First-principles data

crystal	symmetry	system	functional	remark	result
amorphous InGaZnO4	-	In atom (bonded to 5 O and 1 H; to 5 O without the defect; 1.92 Å from the defect) at an O vacancy holding one H (charge +1; as H on metal; the missing O was bonded to 1 In, 1 Ga and 1 Zn; nearest metals In at 1.9 Å, Ga at 2.3 Å, Zn at 2.4 Å, In at 2.8 Å and In at 3.4 Å)	LAK on r²SCAN geometries	such values missed their lab check, which had only other elements; a learned potential made the glass	¹¹⁵In NQCC (C_Q) -76 MHz
gas-phase dissociation SiMe(CF3) → Si(CF3) + CH3	-	-	PBE0-D3(BJ)//ωB97X-D3(BJ)	not checked against measurements	bond cleavage energy at 0 K 3.19 eV
amorphous InGaO_x (In/Ga = 1/1)	-	O atom (bonded to 1 In and 2 Ga; 2.78 Å from the defect) at an O vacancy holding one H (charge +1; as H on metal; the missing O was bonded to 1 In and 3 Ga; nearest metals Ga at 1.8 Å, In at 2.0 Å, Ga at 2.5 Å, Ga at 2.7 Å and Ga at 3.0 Å)	HSE06 on r²SCAN geometries	such values missed their lab check; a learned potential made the glass; the sign means little, as η is near 1	nuclear quadrupole coupling constant C_Q of ¹⁷O 5.42 MHz
H2 adsorbed on θ-TaN(0001), with a full layer of NH in the places of the next N	-	coverage 1.12 per nm², intact	r²SCAN+rVV10	an idealized termination	closest nonbonded H···H contact between adsorbate and surface 2.27 Å; largest change in hydrogen-hydrogen bond length on adsorption 0.004 Å
gas-phase DEA reaction e⁻ + GeCl → Ge⁻ + Cl	-	-	r²SCAN-D4//ωB97X-D3(BJ)	not checked against measurements	thermochemical threshold E_th(0 K) 2.73 eV
gas-phase dissociative ionization e⁻ + Hf(MeCp)(NMe2) → Hf(NMe2) + MeCp⁺ + 2 e⁻	-	-	ωB97M-V//ωB97X-D3(BJ)	not checked against measurements; a ground state's spin is unsure; spin-contaminated	thermochemical threshold E_th(0 K) 12.13 eV
zinc-blende AlAs	F-43m	interstitial H, charge +1, atom: Al with 1 H at 1.84 Å and 3 As at 2.40 Å, 1.8 Å from the defect	HSE06 ΔSCF on r²SCAN geometries	such values missed their lab check, which had only other elements	Al 2p core-level shift relative to the perfect crystal 0.87 eV
cobalt impurity at the Σ5 (310)[001] symmetric tilt boundary in fcc rhodium	-	substitutional at Rh site, 1.09 solute atoms/nm²	LDA + Landauer transport	the same calculation in r2SCAN missed its lab check on pure metals' clean boundaries; what a magnetic solute adds depends strongly on the functional; may not be converged	spin-resolved specific resistance (spin up) 1.06 fΩ m²; RA_↓ 1.08 fΩ m²
isolated neutral Zn–Sr diatomic system	-	lowest state identified, negative values mean the strontium end is negative	scalar-relativistic r²SCAN	-	μ at 0.6 Å separation 3.85 D; μ at 0.7 Å separation 4.46 D; μ at 0.8 Å separation 5.18 D; μ at 0.9 Å separation 5.83 D; μ at 1 Å separation 6.33 D; μ at 1.1 Å separation 6.70 D
the reaction COOH* → CO2* + H* on Ni/Si-terminated NiSi(010) (axes b < a < c)	-	-	r²SCAN+rVV10//rev-vdW-DF2	the same calculation in rev-vdW-DF2 missed its lab check	intrinsic activation energy of the surface step, from the adsorbed reactant 0.55 eV
a-SiO2 functionalized with OH at 4.1 groups/nm²	-	C atom (in C2F3O2; bonded to 3 F and C) of the adsorbed product of the step OH* + CF3COOH → O2CCF3* + H2O, surface concentration Γ = 0.69 nm⁻²	HSE06 ΔSCF on r²SCAN+rVV10 geometries	its lab check passed, but had no case like this; one small patch, and a learned potential made the glass; the surface is metastable, as it has a lower form; the product may have lower forms	C 1s core-level binding energy (CLBE, from the surface's pre-adsorption vacuum level, aligned to one measured peak) 298.75 eV
bare (0001) β-Si3N4	-	Ga atom (bonded to 3 N of the surface) of reacted GaMe3 (split into Ga (on N) and 3 × CH3 (on Si)), surface concentration Γ = 0.67 nm⁻²	PBEsol ΔSCF on r²SCAN+rVV10 geometries	its lab check passed, but had no case like this; the surface is metastable, as it has a lower form; its calibration, in a metal, may not carry over; other products may be lower	Ga 2p3/2 core-level binding energy (CLBE, from the surface's pre-adsorption vacuum level, aligned to one measured peak) 1123.73 eV